{"compound": "Sc2ZrPdPt2", "space_group": "C2/c, No. 15", "method": "PET-OMat-S (machine-learned potential)", "remark": "doubtful: the cell and its end members may not have kept one structure", "enthalpy of mixing ΔH_mix from the Immm end members Sc2ZrPt3 and Sc2ZrPd3 [meV per atom]": 2.904}
{"compound": "Sc2ZrPd2Pt", "space_group": "Immm", "method": "r²SCAN", "remark": "doubtful: the cell and its end members may not have kept one structure", "enthalpy of mixing ΔH_mix from the Immm end members Sc2ZrPt3 and Sc2ZrPd3 [meV per atom]": 12.20}